First-principles data

## β-Si3N4(0001) covered with NH2 (6.0 nm⁻²) and NH (6.0 nm⁻²), band of the C-C stretch of CH2 bonded to C and Si (mixed with the C-C stretch of CH3 bonded to C; rock of CH3 bonded to C; the lower in wavenumber of 2 such; one mode per cell) at the reacting site after the step N-H* + Si(nPr)(OMe)3 → N-Si(nPr)(OMe)2* + MeOH, simulation cell of 1.5 nm²
GGA-PBEsol results
remark: such values missed their lab check in r2SCAN+rVV10; the product may have lower forms
harmonic vibrational frequency: 886 cm-1

## hydroxylated monoclinic HfO2(-111), with 2.3 terminal OH and 2.3 bridging OH per nm², band of the Mo-O stretch of O bonded to Hf and Mo (one mode per cell) at the reacting site after the step O-MoO2Cl* + H2O → O-MoO2(OH)* + HCl (earlier: MoO2Cl2 binds at O-H and loses Cl as HCl), 1.3 nm² cell
GGA-PBEsol results
remark: such values missed their lab check in r2SCAN+rVV10; the product may have lower forms
harmonic vibrational frequency: 809 cm-1

## α-cristobalite SiO2(101) slab bearing 4.9 single silanols (≡Si-OH) per square nanometer of surface, band of the torsion of OH bonded to Si (one mode per cell) at the reacting site after the step O-SiMe3* + Sn(NMe2)4 → O-Sn(NMe2)3* + SiMe3(NMe2) (earlier: SiMe3(NMe2) binds at O-H and loses NMe2 as HNMe2), simulation cell of 1.6 nm²
r2SCAN+rVV10 results
remark: such values missed their lab check in r2SCAN+rVV10; the product may have lower forms
harmonic vibrational frequency: 780 cm-1
harmonic frequency ω of the deuterated analog (D for H): 560 cm-1

## cubic AsGa, antisite Ga on the As sublattice neighboring C incorporated on the As sublattice, charge +1, Cs symmetry, local vibrational mode: the 2nd highest of 3
RPBE at r2SCAN's lattice results
remark: the structure may be metastable in r2SCAN; the ground state's spin is unsure
harmonic wavenumber for a supercell of 64 lattice sites with single-k-point sampling: 574 cm-1

## InGaZnO4 (amorphous, surface OH: 6.9 nm⁻²), band of the Ga-O stretch of OH bonded to Ga (the higher in wavenumber of 2 such; one mode per cell) at the reacting site before the step O-H* + O-AlCl2* → (O)2AlCl* + HCl (earlier: AlCl3 monomer binds at O-H and loses Cl as HCl), simulation cell of 1.2 nm²
rev-vdW-DF2 results
remark: such values missed their lab check in r2SCAN+rVV10; one small patch, and a learned potential made the glass; other bonds also changed, which the equation doesn't show
harmonic vibrational frequency: 643 cm-1

## clean Ru(0001), band of the W-F stretch of F bonded to Ru and W (the higher in wavenumber of 2 such; one mode per cell) at the reacting site after the step WF6 → WF5* + F*, simulation cell of 1.0 nm²
rev-vdW-DF2 results
remark: such values missed their lab check in r2SCAN+rVV10; the product may have lower forms
harmonic vibrational frequency: 419 cm-1

## otherwise H-covered Si(001)-2×1, band of the wag of GeH2 bonded to Ge and Si (mixed with the twist of GeH2 bonded to Ge and Si; bend of SiH bonded to three Si; one mode per cell) at the reacting site after the step Ge2H6(g) → Ge2H5* + H* (at the two atoms of one dimer (bare Si and bare Si)), 2.4 nm² cell
GGA-PBEsol results
remark: the product may have lower forms
harmonic vibrational frequency: 585 cm-1

## wurtzite GaN (P6_3mc), Mn incorporated on the Ga sublattice neighboring B incorporated on the Ga sublattice, charge 0, C1 symmetry, local vibrational mode: the highest of 9
PBEsol at r2SCAN's lattice results
remark: may lie within the host's longitudinal optical band
harmonic frequency: 767 cm-1

## corundum (Al2O3), N incorporated on the O sublattice neighboring C incorporated on the O sublattice, charge 0, C1 symmetry, local vibrational mode: the only one
RPBE at r2SCAN's lattice results
remark: its lab check passed, but had no case like this
harmonic frequency: 954 cm-1

## ordered Hf0.5Zr0.5O2 (Pc), Si incorporated on the Hf sublattice neighboring Si incorporated on the Hf sublattice, polar orthorhombic phase, Hf and Zr in alternate (001) planes, charge 0, C1 symmetry, local vibrational mode: the 2nd highest of 3 found about its light atoms, mainly a stretch of O-Si
PBEsol at r2SCAN's lattice results
remark: its lab check passed, but had no case like this; may lie within the host's longitudinal optical band
harmonic wavenumber for a supercell of 96 lattice sites with single-k-point sampling: 777 cm-1

## zinc-blende InP (F-43m), Mg on In's site next to O on P's site, charge 0, C3v symmetry, local vibrational mode: the 4th highest of 4, 2-fold degenerate, in a phonon gap
r²SCAN results
remark: its lab check passed, but had no case like this
harmonic frequency: 202 cm-1
harmonic frequency ω with the defect oxygen atom labeled as ¹⁸O instead of ¹⁶O: 200 cm-1
harmonic wavenumber ν̃ of the ²⁶Mg-labelled defect (²⁶Mg replacing ²⁴Mg): 199 cm-1

## hydroxylated (111) facet of bixbyite-structured In2O3 with 3.4 bridged OH groups/nm², band of the rock of CH3 bonded to Si (mixed with the antisymmetric Si-C stretch of CH3 bonded to Si; the 3rd highest in wavenumber of 3 such; 2 modes per cell) at the reacting site after the step O-H* + SiMe3(NMe2) → O-SiMe3* + HNMe2, simulation cell of 1.8 nm²
r2SCAN+rVV10 results
remark: such values missed their lab check in r2SCAN+rVV10; noisy force constants; the product may have lower forms
intensity-weighted average harmonic wavenumber: 670 cm-1
harmonic frequency ω of the deuterated analog (D for H): 526 cm-1

## bixbyite O3Y2, Ge incorporated on the Y sublattice neighboring Al incorporated on the Y sublattice, charge -1, C1 symmetry, local vibrational mode: the 2nd highest of 3 found about its light atoms, mainly a stretch of O-Al
RPBE at r2SCAN's lattice results
remark: its lab check passed, but had no case like this
harmonic frequency: 638 cm-1

## bare Mo(110), band of the bend of CH bonded to two C and Mo (mixed with the bend of CH bonded to two C and two Mo; C-C stretch of CH bonded to two C and Mo; the 4th highest in wavenumber of 6 such; one mode per cell) at the reacting site after the step aniline → NHPh* + H* (aniline dissociates at a bond to H), 1.1 nm² cell
GGA-PBEsol results
remark: such values missed their lab check in r2SCAN+rVV10; the product may have lower forms
harmonic vibrational frequency: 907 cm-1

## tetragonal rutile O2Sn, N incorporated on the O sublattice neighboring N incorporated on the O sublattice, charge -1, Cs but nearly C2h symmetry, local vibrational mode: the highest of 2, mainly a stretch of Sn-N
HSE06 at r2SCAN's lattice results
remark: its lab check passed, but had no case like this
harmonic frequency: 869 cm-1

## clean Ir(111), band of the C-C stretch of CH bonded to two C and Co (mixed with the bend of CH bonded to two C and Co; the higher in wavenumber of 2 such; 2 modes per cell) at the reacting site after the step CoCp(CO)2 → Co(C5H5)(CO)* + CO*, simulation cell of 1.0 nm²
rev-vdW-DF2 results
remark: such values missed their lab check in r2SCAN+rVV10; the product may have lower forms
intensity-weighted average harmonic wavenumber: 1339 cm-1

## clean monoclinic ZrO2(-111) surface, band of the Hf-Cl stretch of Cl bonded to Hf (one mode per cell) at the reacting site after the step HfCl3* → HfCl2* + Cl* (earlier: HfCl4 dissociates at its bond to Cl), simulation cell of 1.3 nm²
rev-vdW-DF2 results
remark: such values missed their lab check in r2SCAN+rVV10; the product may have lower forms; less sure, as it couples to atoms that were held
harmonic vibrational frequency: 380 cm-1

## BN (F-43m), Be on B's site next to interstitial H, charge 0, Cs symmetry, local vibrational mode: the 2nd highest of 2, a bend or wag of H across its bond to N
HSE06 at r2SCAN's lattice results
harmonic frequency: 1721 cm-1

## 2H-MoS2, Ti incorporated on the Mo sublattice neighboring O incorporated on the S sublattice, 2H polytype, at the measured lattice, charge -2, Cs symmetry, local vibrational mode: the 2nd highest of 3
RPBE results
remark: may lie within the host's longitudinal optical band
harmonic frequency: 479 cm-1

## ZrSiO4 (I41/amd), vacancy of O next to interstitial H, charge -3, C1 symmetry, local vibrational mode: the 2nd highest of 3
RPBE at r2SCAN's lattice results
harmonic frequency: 1225 cm-1